First-principles data

[HISS + one-dimensional multiphonon theory with HSE06 coupling] bixbyite In2O3 in No. 206, N(O)-V(In) pair, 6-coordinate In site, mean In–O bond length 2.19 Å, spin-only moments 1 μB (charge +1) and 2 μB (charge 0), charge +1 in a higher-lying local minimum (remark: one charge is never the lowest (negative U); other routes probably dominate; such values missed their lab check badly, and real capture can be far faster): σn (direct multiphonon, 300 K, q = +1) = 8.9e-16 cm²
[HSE06] C dangling bond (backed by three Si) with added OH near the interface of Al2O3 on 4H-SiC(0001), 1.1 Å inside 4H-SiC from interface 2, Al2O3/4H-SiC on the (000-1) C face (remark: one site in one model; shallow levels aren't counted; a lower structure may be missing; the passivant also bonds to other atoms; the passivant doesn't stay bonded at the defect; the defect moves or rebonds away from this site; its depth differs with its charge): favored charge state with the Fermi energy at the 4H-SiC VBM = 1 e, thermodynamically stable charge state with the Fermi level at the 4H-SiC CBM = 0.00 e
[r²SCAN on HSE06 geometries] diamond (C), Zn(C) center, charge 0, spin 1, about C2v symmetry, nucleus: C with 4 C at 1.53 to 1.55 Å, 2.34 Å from the atom with the most spin, mean of 6 alike (remark: in a test radical the isotropic part was over 25% off the all-electron value): A_iso(¹³C) = 14.6 MHz, b(¹³C) (where A∥ = a + 2b) = 2.74 MHz
[r2SCAN] amorphous In-Ga oxide (In:Ga = 1:1), O atom (bonded to 1 In and 2 Ga; 3.34 Å from the defect) at interstitial H (charge -1; as a hydroxyl; nearest metals Ga at 2.4 Å, In at 2.5 Å, In at 2.6 Å, Ga at 3.1 Å and In at 3.2 Å) (remark: not checked against measurements; a learned potential made the glass; metals trap two of the electrons, and in HSE06 such forms are almost never as stable as charge +1; includes a lasting rearrangement of the glass; without the cell's charged background, about 0.2 eV higher per unit of positive charge; with the core hole its sign may differ): initial-state O 1s core-level binding energy shift relative to the O average in the defect-free film = -0.29 eV, initial-state ΔBE(O 1s) vs. the same atom without the defect = -0.49 eV
[r2SCAN] HfSiO4 in I41/amd, Si on Hf's site next to a vacancy of Hf, charge -4, C2 symmetry, local vibrational mode: the 2nd highest of 3 found about its light atoms, in a phonon gap: mode kinetic energy fraction on the 4th-largest contributor of 4 nearby Si atoms = 0.06, fraction of the mode's kinetic energy on an O atom 1.67 Å from the defect's Si (larger fraction of 2 such atoms) = 0.04, mode kinetic energy fraction on O at 1.67 Å from the defect Si atom (lower value of 2 such neighbors) = 0.04, angle of the mode eigenvector to the crystallographic c axis at the defect's silicon atom = 90 °
[r²SCAN on r²SCAN+rVV10 geometries] Ru(0001) surface with a 1/4 ML p(2×2) oxygen adlayer in hcp hollow sites, surface Ru atom (bonded to O and 9 Ru, and to Ru of the adsorbate; 1.2 Å below the adsorbate-free surface's top heavy atom; one of 2 alike) beside reacted (benzene)(1,3-cyclohexadiene)ruthenium (split into C6H8Ru (on O and Ru) and C6H6 (with no bond to the surface)), θ = 0.99 nm⁻² (remark: other products may be lower): Ru Bader charge (ground state) = 0.13 e, Ru Bader charge (core-hole state, incl. hole charge) = -0.19 e
[rev-vdW-DF2//r²SCAN+rVV10] six-coordinate site of α-AlF3(01-12), reaction Al* + 3 F* + 2 iPrOH(g) → Al vacancy + AlF(OiPr)2(g) + 2 HF(g) at a top Al atom (originally bonded to 6 F), cell area 1.92 nm² (remark: r2SCAN+rVV10 missed its lab check on which materials etch): overall reaction energy per removed atom = 5.74 eV
[transition-state theory on RPBE//r²SCAN+rVV10] β-Si3N4(0001) with 6.0 NH2 and 6.0 NH per nm², reaction Al-N-H* + BCl3 → Al-N-BCl2* + HCl (next cycle's ligand exchange; following N-H* + AlMe3 → N-AlMe2* + CH4 and then N-AlMe2* + NH3 → N-AlMe(NH2)* + CH4 and then N-AlMe(NH2)* + NH3 → N-Al(NH2)2* + CH4; the grafted Al is bonded to one N and two NH2 of the surface), 1.50 nm² cell (remark: r2SCAN+rVV10 missed its lab check on barriers): log10 surface reaction rate constant (s⁻¹, from the adsorbed state, 100 °C) = 1.8, log10 surface reaction rate constant (s⁻¹, from the adsorbed state, 200 °C) = 4.1, log10 surface reaction rate constant (s⁻¹, from the adsorbed state, 300 °C) = 5.7, log10 surface reaction rate constant (s⁻¹, from the adsorbed state, 400 °C) = 6.8
[r²SCAN+rVV10] wurtzite ZnO(10-10) with a hydroxylated surface: terminal OH 3.0 nm⁻², bridging OH 3.0 nm⁻², H2O 3.0 nm⁻², reaction O-H* + SiH(NMe2)3 → O-SiH(NMe2)2* + HNMe2 (first ligand exchange), surface supercell of 1.34 nm² (remark: this method missed its lab check on barriers; a higher saddle may lie on the way; a lower path may exist): forward reaction barrier from the adsorbed state = 0.46 eV, ΔE‡ measured from the infinitely separated reactants = -0.40 eV
[r2SCAN] amorphous In-Zn mixed oxide with a molar In-to-Zn ratio of 1:3, O atom (bonded to 1 In and 3 Zn; 3.63 Å from the defect) at an O vacancy (charge +2; the missing O was bonded to 1 In and 3 Zn; nearest metals Zn at 2.1 Å, Zn at 2.1 Å, In at 2.5 Å, Zn at 2.8 Å and In at 3.3 Å) (remark: not checked against measurements; a learned potential made the glass; without the cell's charged background, about 0.2 eV higher per unit of positive charge; with the core hole its sign may differ): initial-state O 1s core-level binding energy shift relative to the O average in the defect-free film = 0.26 eV, initial-state ΔBE(O 1s) vs. the same atom without the defect = 0.04 eV
[optB88-vdW//rev-vdW-DF2] reaction NiCp(NO)* → Ni(Cp)* + NO* on Al/Ni-terminated NiAl(110) precovered with 3.0 (Cp) per nm², A = 1.64 nm² (remark: the same calculation in rev-vdW-DF2 missed its lab check on clean surfaces' barriers; any barrier to entering the layer is left out): ETS relative to the gas-phase reactant = -1.06 eV
[PBEsol] O diffusion in bulk bcc Ta (remark: the same calculation in r2SCAN missed its lab check): activation energy for interstitial O migration = 1.04 eV
[optB86b-vdW] 5-layer stack of BN in Ab Ca Ab Bc Ca stacking, bottom-up stacking notation, uppercase anions (remark: not checked against measurements; this method probably binds layers somewhat too strongly): interlayer binding energy per van der Waals gap = 25.54 meV/Å²
[LAK on r²SCAN geometries] amorphous Ga-Zn oxide (Ga:Zn = 2:1), Ga atom (bonded to 4 O; 2.47 Å from the defect) at interstitial H (charge -1; as a hydroxyl; nearest metals Ga at 2.5 Å, Zn at 2.5 Å, Zn at 2.5 Å, Ga at 3.0 Å and Ga at 3.0 Å) (remark: such values missed their lab check; a learned potential made the glass; metals trap two of the electrons; includes a lasting rearrangement of the glass; the sign means little, as η is near 1): ⁷¹Ga quadrupole coupling C_Q (eQV_zz/h) = -13.7 MHz
[ωB97M-V/SMD//B3LYP-D4 with no outer waters] aqueous [Hf(C6H4O2)2(OH)(H2O)2]⁻ ion, pentagonal bipyramidal, singlet, ligand bound by 4 phenolic O; ligand, in any protonation state: catecholate: HOMO energy = -7.410 eV, LUMO energy (may be a diffuse state) = 0.727 eV, implicit solvation energy = -324.9 kJ/mol, dipole moment relative to the centre of mass = 12.61 D
[PBEsol on r²SCAN geometries] interstitial Ni in amorphous ZrSiO4, average of the lowest-energy sites of the cells (remark: not checked against measurements; a learned potential made the glass; charge or spin leaves the guest in some cells; an electronic state is unsure; this method may prefer other sites; inside a band): (+3/+2) defect level above the top of the valence band = -0.05 eV
[harmonic transition-state theory on optB88-vdW//rev-vdW-DF2] RuF5* + AlH3* → AlH3F* + RuF4* on RuAl(110) (Al/Ru termination) (remark: the same calculation in rev-vdW-DF2 missed its lab check on barriers): log10 of the reverse rate coefficient in s⁻¹ per surface site at 300 °C, for unit coverages of the reacting species = -0.3
[PBEsol on HSE06 geometries] α-Al2O3 in R-3c, C on Al's site next to La on Al's site, charge -2, spin 1/2, about C1 symmetry, nucleus: O with 4 Al at 1.84 to 1.99 Å, 2.37 Å from the atom with the most spin: isotropic part of the ¹⁷O hyperfine tensor = -22.0 MHz, electron–nuclear dipolar coupling constant T for ¹⁷O (A∥ = A_iso + 2T) = -6.25 MHz, electric quadrupole interaction constant eQV_zz/h of O-17 = 2.41 MHz, local spin population from Voronoi analysis = 0.039 electrons
[LAK ΔSCF on r²SCAN geometries] amorphous In-Zn mixed oxide with a molar In-to-Zn ratio of 1:5, O atom (of a hydroxyl; neighbours Zn at 1.96 Å (which has 3 O), Zn at 2.02 Å (4 O), Zn at 2.04 Å (4 O); H at 1.026 Å; 1.03 Å from the defect) at an O vacancy holding two H (charge +2; as one H on metal and a hydroxyl; the missing O was bonded to 4 Zn; nearest metals Zn at 1.7 Å, Zn at 2.0 Å, Zn at 2.2 Å, Zn at 2.6 Å and In at 3.1 Å) (remark: a learned potential made the glass; includes a lasting rearrangement of the glass; without the cell's charged background, about 0.2 eV higher per unit of positive charge): O 1s XPS binding energy shift vs. the mean over O atoms in the defect-free film = 1.27 eV
[r²SCAN ΔSCF on r²SCAN+rVV10 geometries] clean Pt(111), O atom (in O2; bonded to O, and to 2 Pt of the surface) of reacted O3 (split into O2 (on Pt) and O (on Pt)), θ = 0.94 nm⁻² (remark: not checked against measurements; other products may be lower): core-level O 1s binding-energy shift (relative to O bonded to 2 O in gaseous O3, after adding the adsorbate-free surface's work function) = -10.21 eV, initial-state part of the O 1s shift (relative to O bonded to 2 O in gaseous O3, after adding the adsorbate-free surface's work function) = -4.33 eV, final-state (screening) part of the O 1s shift (relative to O bonded to 2 O in gaseous O3, after adding the adsorbate-free surface's work function) = -5.88 eV
[HSE06] monoclinic ZrO2 in No. 14, S(O) center, charge -1, spin 1/2, on the O site with 3 Zr at a mean 2.09 Å, about C1 symmetry, nucleus: Zr with 7 O at 2.03 to 2.32 Å, 4.0 Å from the atom with the most spin (remark: not checked against measurements; the sign means little, as η is near 1): ⁹¹Zr nuclear quadrupole coupling constant (NQCC) = -27.6 MHz, EFG asymmetry parameter η = 0.91
[r²SCAN+rVV10 on rev-vdW-DF2 geometries] bare CoSi2(111), ending in a Si-Co-Si trilayer, ordered monolayer of the thiol C18H38S (R-SH → RS* + ½ H2, R = octadecyl), molecular coverage 3.28 nm⁻², 2 per periodic cell (remark: this kind of calculation missed its lab check; such changes were mostly too negative): work function shift relative to the uncoated surface = -1.71 eV
[PBEsol on rescaled r²SCAN geometries] hexagonal TaSi2 (tantalum silicide) in No. 180, one N atom captured by the Ta monovacancy, N coordinated by 4 Si, vacancy formation energy included, N referenced to N2 gas and removed Ta to elemental Ta (remark: not checked against measurements): E_sol (no ZPE) = 3.92 eV, solution energy E_sol with r²SCAN ZPE = 3.94 eV
[HSE06] interstitial H in amorphous In-Sn oxide (In:Sn = 1:1), mean over 3 sites with 2 In around the site, Fermi level at the conduction band minimum, against ½H2 (remark: a learned potential made the glass; not checked against measurements): formation energy of the defect with charge -1 (non-hydride configurations excluded at charge -1) = 1.69 eV